Simulation summary

Ti-Ir-Pd-In compound Ti3IrPdIn3 (space group #174); HSE06; N(E) within ~0.2 eV of EF 0.386 states/eV per atom
Pd-Sn compound Pd3Sn (space group #225); r2SCAN; N(E) within ~0.2 eV of EF 0.401 states/eV per atom; Fermi velocity averaged over the Fermi surface 8.775 10⁵ m/s
Gd4BiSbN4 (space group #123); BEEF-vdW; N(E) within ~0.2 eV of EF 0.552 states/eV per atom; degree of spin polarisation around EF 45.51 %; maximum local spin moment 6.675 μB
Cd-Ag compound CdAg3 (space group #194), +1.5% biaxial strain in the (0001) plane, other dimensions held; HSE06; N(E) within ~0.2 eV of EF 0.204 states/eV per atom
Ru-Co-Ni-Al compound RuCo2NiAl4 (space group #123), -2.4% biaxial strain in the (100) plane; r2SCAN; N(E) within ~0.2 eV of EF 0.327 states/eV per atom; degree of spin polarisation around EF 18.33 %; maximum local spin moment 0.573 μB
HfCuSiAs (space group #129); LDA; N(E) within ~0.2 eV of EF 0.175 states/eV per atom
Mg7Tl (space group P-6m2); HSE06; N(E) within ~0.2 eV of EF 0.299 states/eV per atom
ordered Hf0.5Zr0.5Si0.5Ge0.5 (space group #11); PBEsol+SOC; N(E) within ~0.2 eV of EF 0.295 states/eV per atom
Zr3SiP (space group Cmcm); LDA; N(E) within ~0.2 eV of EF 0.688 states/eV per atom
Ta5VCr2 (space group I4/mmm), +4.5% biaxial strain in the (110) plane; AM05; N(E) within ~0.2 eV of EF 1.222 states/eV per atom
Nb-Mo-Co compound Nb5MoCo4 (space group #123), on the lattice of Nb5MoRu4; r2SCAN (remark: doubtful: the cells may be in different spin or electronic states, so their differences needn't come from the stated change); N(E) within ~0.2 eV of EF 0.493 states/eV per atom
La-Fe-Ga compound LaFe2Ga (space group #194), on the lattice of LaFe2Si; HSE06; N(E) within ~0.2 eV of EF 0.398 states/eV per atom; degree of spin polarisation around EF 33.65 %; maximum local spin moment 2.845 μB
Ni-Co-Ag compound Ni3Co4Ag (space group #8); PBEsol; N(E) within ~0.2 eV of EF 1.039 states/eV per atom; degree of spin polarisation around EF -69.79 %; maximum local spin moment 1.719 μB
lanthanum yttrium bismuth telluride La2YBiTe2 (space group #44), -2.4% uniaxial strain along [001]; HSE12; N(E) within ~0.2 eV of EF 0.421 states/eV per atom; E(ε) − E(0) 3.248 meV/atom; σ (uniaxial, tension positive) -1.337 GPa
Zr2OF5 (space group Imm2), on the lattice of Ti2OF5; PBEsol; N(E) within ~0.2 eV of EF 0.641 states/eV per atom
Cr-Mo-Ru compound CrMoRu6 (space group #187), +3% uniaxial strain along [11-20], other dimensions held; TM; N(E) within ~0.2 eV of EF 1.124 states/eV per atom
palladosilicide (Pd2Si), -3% biaxial strain in the (11-20) plane; AM05; N(E) within ~0.2 eV of EF 0.201 states/eV per atom
TiSnS2Se2 (space group #12); rVV10; N(E) within ~0.2 eV of EF 0.265 states/eV per atom
tetragonal CrB (space group I41/amd), at 10 GPa; r2SCAN; N(E) within ~0.2 eV of EF 0.472 states/eV per atom
TlAlPAs (space group #109), on the lattice of InAlPAs; r2SCAN; N(E) within ~0.2 eV of EF 0.311 states/eV per atom
φ-AgIn2 (space group I4/mcm); PBEsol+D3(BJ); N(E) within ~0.2 eV of EF 0.402 states/eV per atom
Au2AsBi (space group #122); r2SCAN; N(E) within ~0.2 eV of EF 0.491 states/eV per atom
AlAuB4 (space group P6/mmm), at 6 GPa; LDA; N(E) within ~0.2 eV of EF 0.143 states/eV per atom
nickel silicide Ni3Si (space group #221), -1% biaxial strain in the (110) plane; AM05; N(E) within ~0.2 eV of EF 0.547 states/eV per atom; Fermi velocity averaged over the Fermi surface 1.509 10⁵ m/s; E(ε) − E(0) 2.459 meV/atom; ⟨σ∥⟩ (tension positive) -4.075 GPa
Zn-Al compound Zn7Al (space group #225); r2SCAN; N(E) within ~0.2 eV of EF 0.260 states/eV per atom
Al-Mo-Ag-Cu compound Al2Mo2AgCu3 (space group #99); LDA; N(E) within ~0.2 eV of EF 0.428 states/eV per atom
WMo2Te6 (space group C2/m); HSE06; N(E) within ~0.2 eV of EF 0.407 states/eV per atom
hafnium niobium tungsten carbide HfNb2WC3 (space group #160), at 3 GPa; PBEsol; N(E) within ~0.2 eV of EF 0.405 states/eV per atom
ordered PuAs0.75P0.25 (space group #221), +1.5% biaxial strain in the (001) plane, other dimensions held; optB86b-vdW+SOC; N(E) within ~0.2 eV of EF 3.230 states/eV per atom; maximum local spin moment 4.499 μB; max. abs. orbital moment on a single atom 2.947 μB
niobium titanium nitride Nb3TiN3 (space group #71); LDA; N(E) within ~0.2 eV of EF 0.457 states/eV per atom
ZrMoS2Te2 (space group #187); rev-vdW-DF2; N(E) within ~0.2 eV of EF 0.622 states/eV per atom
chromium boride Cr2B (space group #140), +2% biaxial strain in the (001) plane; r2SCAN; N(E) within ~0.2 eV of EF 0.812 states/eV per atom; E(ε) − E(0) 12.67 meV/atom; ⟨σ∥⟩ (tension positive) 10.53 GPa